Computed values

Crystal & Symmetry & Functional & Average Bader volume per Ti atom [Å^3] & Average Bader volume per Co atom [Å^3] & Average Bader volume per Pd atom [Å^3] \\
\hline
Ti5CoPd4 & Pmm2 & r²SCAN & 10.7 & 16.7 & 20.2 \\